r2SCAN+U predicts that the (0 0 1) surface of thallium manganese fluoride (Tl2Mn3F8) in Cmmm, No. 65 has a surface energy per unit area of 0.51 J m-2.
DFT-r2SCAN predicts that the (2 1 0) surface of Mg-Cu-In compound MgCu4In in F-43m, No. 216 has a surface energy per unit area of 1.43 J m-2.
r2SCAN+rVV10 gives the (11-1) surface of Si23CSe48 in C2 a surface energy per unit area of 0.12 J m-2.
DFT-r2SCAN predicts that the (01-15) surface of Fe-Co compound Fe3Co2 in R-3m, No. 166 has a surface energy per unit area of 2.64 J m-2.
r2SCAN+rVV10 gives the (1 1 2) surface of Ca-Zn-Al compound CaZn2Al2 in I4/mmm, No. 139 a surface energy per unit area of 1.17 J m-2.
r2SCAN+rVV10 gives the (11-20) surface of Ga4HgAs4S in R3m, No. 160 a surface energy per unit area of 0.73 J m-2.
DFT-r2SCAN gives the (0 2 1) surface of strontium lanthanum niobium oxide (Sr5La6Nb4O24) in C2/c, No. 15 a surface energy per unit area of 1.04 J m-2.
DFT-r2SCAN gives the (1 2 0) surface of Nb-Ni-Al compound NbNiAl in Amm2, No. 38 a surface energy per unit area of 2.42 J m-2.
DFT-r2SCAN predicts that the (3 1 1) surface of thiospinel Sc2MnS4 has a surface energy per unit area of 0.79 J m-2.
r2SCAN+rVV10 predicts that the (1 1 -1) surface of GaCd2AgSe2S2 in Cm, No. 8 has a surface energy per unit area of 0.37 J m-2.
DFT-r2SCAN predicts that the (1 3 1) surface of Th-Au-Al compound ThAuAl2 in Cmcm, No. 63 has a surface energy per unit area of 1.37 J m-2.
DFT-r2SCAN predicts that the (1 -1 0) surface of Sc7La8SbO24 in P-1, No. 2 has a surface energy per unit area of 1.03 J m-2.
r2SCAN+rVV10 predicts that the (1 1 -1) surface of copper tin arsenide (CuSn2As3) in Cc, No. 9 has a surface energy per unit area of 0.73 J m-2.
DFT-r2SCAN predicts that the (112) surface of ErMo2Al4 in I4/mmm has a surface energy per unit area of 1.95 J m-2.
DFT-r2SCAN predicts that the (120) surface of ZrBi2 in Pnnm has a surface energy per unit area of 0.78 J m-2.
DFT-r2SCAN gives the (310) surface of Sr3CaSi2O8 in C2/c a surface energy per unit area of 1.03 J m-2.
DFT-r2SCAN predicts that the (1 1 0) surface of Zr-Zn-Al compound Zr2Zn3Al in Pmm2, No. 25 has a surface energy per unit area of 1.73 J m-2.
DFT-r2SCAN predicts that the (3 1 1) surface of titanium nickel aluminum nitride (Ti3NiAl2N) in Fd-3m, No. 227 (treated as non-magnetic) has a surface energy per unit area of 2.44 J m-2.
DFT-r2SCAN gives the (0 1 0) surface of gadolinium molybdenum boride (GdMoB4) in Pbam, No. 55 a surface energy per unit area of 2.64 J m-2.
r2SCAN+rVV10 gives the (20-23) surface of Zr-Fe-Al compound Zr2Fe3Al in P6_3/mmc, No. 194 a surface energy per unit area of 2.59 J m-2.
DFT-r2SCAN gives the (010) surface of Na2ZnGeO4 in Pc a surface energy per unit area of 0.64 J m-2.
DFT-r2SCAN predicts that the (0 0 1) surface of Mg3AuAl4(HPO4)4(PO4)4·8H2O in P1, No. 1 has a surface energy per unit area of 0.69 J m-2.
DFT-PBEsol gives the (0001) surface of titanium zinc antimonide (Ti6ZnSb) in P-6m2, No. 187 a surface energy per unit area of 1.79 J m-2.
DFT-r2SCAN gives the (1 0 1) surface of iron tungsten oxide (Fe2WO6) in P4_2/mnm, No. 136 a surface energy per unit area of 0.96 J m-2.